{"formula": "rutile (titanium dioxide)", "case": "Mg substituting for Ti, net spin moment: 1 μB for charge -1, 0 μB for charge -2", "xc": "HSE06", "remark": "one charge is never the lowest (negative U); depends on the cell's size; the host also self-traps holes; from an extrapolated curve; such barriers missed their lab check, and real ones can be far lower", "height of the crossing point above the initial-state minimum in the configuration coordinate diagram, hole capture at q = -2 [eV]": 0.22, "hole capture barrier from Marcus theory (initial charge state -2) [eV]": 0.21}
{"formula": "OH-terminated monoclinic HfO₂(001) (7.6 bridging OH nm⁻²)", "case": "band of the bend of OH bonded to two Hf (the higher in wavenumber of 2 such; one mode per cell) at the reacting site before the step O-H* + O-MoO2Cl* → (O)2MoO2* + HCl (earlier: MoO2Cl2 binds at O-H and loses Cl as HCl), simulation cell of 1.1 nm²", "xc": "r²SCAN+rVV10", "remark": "not checked against measurements", "IR band intensity per simulation cell (electric field along the surface normal) [km/mol]": 0.1}
{"formula": "clean β-Ga₂O₃(010) surface", "case": "O atom (in ClMoO2; bonded to Mo, and to Ga of the surface) of reacted MoO2Cl2 (split into ClMoO2 (on Ga and O) and Cl (on Ga)), adsorbate coverage of 0.73 per nm²", "xc": "PBEsol ΔSCF on r²SCAN+rVV10 geometries", "remark": "its lab check passed, but had no case like this; the surface is metastable, as it has a lower form; other products may be lower", "BE(O 1s) relative to E_vac of the surface prior to adsorption (single-line experimental calibration) [eV]": 537.06, "oxygen 1s core-electron binding energy shift (ΔCEBE) from the same level in the substrate [eV]": 0.63}
{"formula": "Si(100)-2×1 fully terminated by H–Si–Si–H dimers", "case": "reaction Si-H* + ZrI4 → Si-ZrI3* + HI (ligand exchange on a hydrogen-ended surface), simulation cell of area 1.18 nm²", "xc": "HSE06-D3(BJ)//r²SCAN+rVV10", "remark": "not checked against measurements", "E_a (from the adsorbed state) [eV]": 1.49, "transition state energy E_TS referenced to the non-interacting reactants [eV]": 0.66, "reverse activation energy relative to the adsorbed products [eV]": 0.09, "effective activation barrier E_eff (maximum height of any state above any preceding state, desorption included) [eV]": 1.66}
{"formula": "gas-phase reaction HfI4 + cyclo[OSiH2OSiH2OSiH2OSiH2] → Hf(OSiH2OSiH2OSiH2OSiH2I)I3", "case": "second reactant: a molecular model of a siloxane ring of four Si; surface modeled: silica", "xc": "ωB97X-D3(BJ)", "remark": "the new group bends back onto the metal, which a surface may not allow", "Hf···I separation in the product after cleavage of this bond [Å]": 5.47, "MBO of the broken Hf–I bond in the product": 0.00}
{"formula": "bixbyite In2O3", "sg": "Ia-3", "case": "Ca on In's site, on the In site with 6 O neighbours at a mean 2.18 Å, net spin 1 μB at charge 0 and 0 μB at charge -1", "xc": "HISS", "remark": "the same atoms are lower as another defect; the host also self-traps holes; from an extrapolated curve; such barriers missed their lab check, and real ones can be far lower", "height of the crossing point above the initial-state minimum in the configuration coordinate diagram, hole capture at q = -1 [eV]": 0.00, "hole capture barrier from Marcus theory (initial charge state -1) [eV]": 0.01}
{"formula": "interstitial Ir in amorphous Y₂Si₂O₇", "case": "charge state +2, averaged over the lowest-energy site in each cell", "xc": "r2SCAN", "remark": "this method missed its lab check; a learned potential made the glass", "d_min(Ir–X), X = any neighbouring atom [Å]": 1.94}
{"formula": "cubic Y2O3", "sg": "Ia-3", "case": "Zn on Y's site, charge -2, spin 1/2, on the Y site with 6 O at a mean 2.28 Å, about C1 symmetry, nucleus: O with 1 Zn at 2.00 Å and 3 Y at 2.24 to 2.29 Å, 2.0 Å from the atom with the most spin", "xc": "HSE06", "remark": "this charge is never the stable one", "principal component of A(¹⁷O) with the smallest absolute value [MHz]": -33.6, "principal component of A(¹⁷O) with the second-largest magnitude [MHz]": -34.0, "largest-magnitude principal value of the ¹⁷O hyperfine tensor [MHz]": -54.2, "core-polarization contribution to the ¹⁷O isotropic hyperfine coupling constant [MHz]": 4.92}
{"formula": "an extra Ni atom in amorphous Al3O3N", "case": "mean over cells' lowest sites", "xc": "r²SCAN+rVV10 on r²SCAN geometries", "remark": "not checked against measurements; a learned potential made the glass", "(3+/2+) thermodynamic transition level above the valence band edge [eV]": 0.07, "(2+/+) thermodynamic transition level above the valence band edge [eV]": 1.41, "(+/0) thermodynamic transition level above the valence band edge [eV]": 2.14, "(0/−) thermodynamic transition level above the valence band edge [eV]": 3.59}
{"formula": "Ti substituting for Cu at the coincidence interface of Al-terminated θ-CuAl2(001) with O-terminated α-quartz SiO2(0001)", "case": "one solute atom per 1.08 nm², matched at 3:5 surface cells, rotated by 15°, SiO2 strained by 3.5% and -0.4%", "xc": "r2SCAN", "remark": "this method missed its lab check; an idealized interface, with no sites tried inside the SiO2; the partner has distorted; may depend strongly on the coverage; the conductor would break within itself first; the fracture surfaces are metastable; the bare oxygen-rich face may have a lower form", "Δ(2γ_int) per solute atom in the Rice-Wang model, solute on the CuAl₂ fracture surface (negative = embrittling) [eV]": 0.47, "solute effect on work of separation, ΔW_sep per unit area, solute on the CuAl₂ cleavage surface [J/m2]": 0.07}
{"formula": "wurtzite AlN", "sg": "P63mc", "case": "Au on Al's site, charge +2, spin 1, about C3v symmetry, nucleus: N with 3 Al at 1.89 to 1.92 Å and 1 Au at 2.09 Å, with the most spin, mean of 3 alike", "xc": "PBEsol on HSE06 geometries", "a_iso(¹⁴N) [MHz]": 4.08, "¹⁴N anisotropic hyperfine constant b (A∥ = a + 2b) [MHz]": 6.06, "e²Qq/h (¹⁴N) [MHz]": 4.14, "∫(ρ↑ − ρ↓) dV over the atom's Voronoi cell [electrons]": 0.347}
{"formula": "low-density amorphous InGaZnO₄ (5.24 g/cm³)", "case": "O atom (neighbours Ga at 1.86 Å (which has 4 O), Zn at 1.94 Å (4 O), In at 2.21 Å (6 O)), non-defective cell, melt-quench realization 5, spectrum broadened by 1 eV, photon energies calibrated using the experimental ZnO peak", "xc": "r²SCAN with half a core hole", "remark": "such values missed their lab check; a learned potential made the glass", "O K-edge absorption onset at a cross section of 0.25 Mb [eV]": 531.68, "centroid energy of the O K-edge absorption spectrum between 528 and 548 eV [eV]": 538.69, "1st peak energy in O K-XANES (of 5 peaks) [eV]": 533.6, "absorption peak position E_peak at the O K edge (peak 2 of 5) [eV]": 535.8, "photon energy at the 3rd of 5 O K-edge absorption maxima [eV]": 537.7, "O K-edge XANES peak energy (peak 4 of 5) [eV]": 539.9}
{"formula": "elementary step Al(CH₃)₃* → Al(CH₃)₂* + CH₃* over the Al termination of Al₃Ta(110) in the presence of preadsorbed fluorine (15.1 atoms/nm²)", "case": "A = 1.4 nm²", "xc": "harmonic transition-state theory on rev-vdW-DF2", "remark": "this method missed its lab check on clean surfaces' barriers; the layer has a lower arrangement that the search missed; the surface itself rearranges; counts from the reactant's rearranged layer; the top may be too high, as its layer is in a higher form than the reactant's; the search may have missed a lower arrangement of the layer; may include a further rebuilding of the surface; the path may rise further; any barrier to entering the layer is left out; only an estimate, as no saddle converged; may be too fast, as any rise to the separated fragments isn't counted", "log10 γ (reaction probability per gas-phase collision with the surface, no blocking by the layer, 300 °C)": -1.2}
{"formula": "α-cristobalite SiO2(101) with 4.9 single silanols per nm²", "case": "reaction O-Sn(OMe)3* + NH3 → O-Sn(NH2)(OMe)2* + MeOH (co-reactant's ligand exchange; following O-H* + Sn(OMe)4 → O-Sn(OMe)3* + MeOH; the grafted Sn is bonded to one O and one OH of the surface), 1.63 nm² cell", "xc": "RPBE//r²SCAN+rVV10", "remark": "not checked against measurements", "ΔE_ads of the pre-reaction complex (negative when bound) [eV]": -0.55, "overall reaction energy ΔE (isolated reactants → isolated products) [eV]": 0.10, "net energy change from isolated reactants to isolated products at the most favorable site examined [eV]": -0.12, "reaction energy from isolated reactants to adsorbed products (before desorption) [eV]": -0.13, "E_des of the gas-phase product [eV]": 0.23}
{"formula": "clean TiN(100)", "case": "F atom (in F5W; bonded to W) of the adsorbed product of the step WF6 → WF5* + F*, adsorbate coverage of 0.86 per nm²", "xc": "r²SCAN on r²SCAN+rVV10 geometries", "remark": "the program warned about the relaxation's electronic state; the product may have lower forms", "ground-state partial charge on F from Bader analysis [e]": -0.64, "atoms-in-molecules (AIM) charge on F with the core vacancy present and its charge counted [e]": 0.02, "number of electrons gained by the adsorbate on core-hole formation from Bader analysis, which overestimates the charge transfer": 0.85}
{"formula": "amorphous In-Ga-Zn-O (In:Ga:Zn = 5:1:6)", "case": "O atom (neighbours Ga at 1.86 Å (which has 4 O), In at 2.13 Å (4 O), In at 2.19 Å (5 O); 1.49 Å from the defect) at an O vacancy (charge +2; the missing O was bonded to 2 In and 1 Ga; nearest metals Ga at 1.8 Å, In at 2.4 Å, In at 2.6 Å, Zn at 3.2 Å and In at 3.5 Å)", "xc": "r²SCAN with half a core hole", "remark": "such values missed their lab check; a learned potential made the glass", "O K-edge XANES onset shift (same atom, with defect minus without) [eV]": 0.35, "shift of the intensity-weighted mean energy of the O K-edge absorption vs. the same atom with the defect absent [eV]": -0.34}
{"formula": "amorphous Ga-Zn oxide (Ga:Zn = 1:1)", "case": "O atom (bonded to 1 Ga and 3 Zn at 1.86 to 2.01 Å), defect-free, quenched sample 8", "xc": "r2SCAN", "remark": "such values missed their lab check; a learned potential made the glass; the sign means little, as η is near 1", "¹⁷O quadrupole coupling C_Q (eQV_zz/h) [MHz]": 2.42, "asymmetry parameter η of the electric field gradient tensor": 0.90}
{"formula": "gas-phase dissociation GeMe3(OSiH3) → GeMe2(OSiH3) + CH3", "xc": "CCSD(T)//ωB97X-D3(BJ)", "remark": "not checked against measurements", "dissociation energy at 0 K [eV]": 3.49}
{"formula": "one Ar atom on free-standing monolayer 1H-MoS2 with a vacancy of one Mo and three of its S neighbours (cut from the upper face)", "case": "trapped in its well within the hole", "xc": "HSE06-D3(BJ) on r²SCAN+rVV10 geometries", "remark": "the defect has reconstructed, with an atom moved to another site", "calculated Γ–Γ electronic gap with 77 membrane atoms per supercell [eV]": 1.44}
{"formula": "Si-terminated CoSi₂(111)/β-Si₃N₄(0001) coincidence interface with Mg on the Co site", "case": "minimum-energy site, areal solute density 1/0.49 nm⁻², commensurate 4:1 surface cells, θ = 0°, ε(Si₃N₄) = -1.2%, -1.2%", "xc": "r2SCAN", "remark": "an idealized interface, with no sites tried inside the Si3N4", "r_min(Mg–N) measured from the solute [Å]": 2.25, "r_min(Mg–Si) measured from the solute [Å]": 2.58, "Bader charge of the Mg solute [e]": 1.68, "Voronoi polyhedral volume of the Mg solute atom [Å³]": 14.8}
{"formula": "4H-SiC", "sg": "P63mc", "case": "C on Si's site next to F on C's site, 4H polytype, charge 0, spin 1/2, on the hexagonal site of Si and the quasi-cubic site of C, about Cs symmetry, nucleus: C with 1 C at 1.57 Å and 3 Si at 1.91 to 2.00 Å, 1.57 Å from the atom with the most spin", "xc": "r²SCAN on HSE06 geometries", "remark": "in a test radical the isotropic part was over 25% off the all-electron value", "isotropic ¹³C hyperfine coupling constant [MHz]": -22.7, "¹³C anisotropic hyperfine parameter b (A∥ = a + 2b) [MHz]": 0.51}
{"formula": "Ge at an Zr site in a-ZrB₂", "case": "site-averaged", "xc": "r2SCAN", "remark": "not checked against measurements; a learned potential made the glass", "substitution energy relative to bulk Ge and bulk Zr [eV]": 3.25}
{"formula": "ZnCl₂/W(110) adsorption system", "xc": "detailed balance with unit sticking on r²SCAN+rVV10//rev-vdW-DF2", "remark": "the same calculation in rev-vdW-DF2 missed its lab check on binding energies; some starts fell apart, so it may be short-lived", "log₁₀ of the desorption rate coefficient in s⁻¹ at 200 °C": -10.7, "log₁₀ of the desorption rate coefficient in s⁻¹ at 300 °C": -6.2, "log₁₀ of the desorption rate coefficient in s⁻¹ at 400 °C": -3.1}
{"formula": "loss of one H atom from adsorbed H₂O to the Ru(0001) surface, leaving OH* and H*, at a CO precoverage of 9.8 per nm²", "case": "A = 1.02 nm²", "xc": "rev-vdW-DF2", "oxygen-hydrogen distance in the activated complex (bond being broken) [Å]": 1.50, "ν_imag of the transition state (magnitude, slab frozen) [cm-1]": 1103, "transition-state net Bader charge of the adsorbate [e]": -0.30, "ZPE difference between transition state and initial state [eV]": -0.23}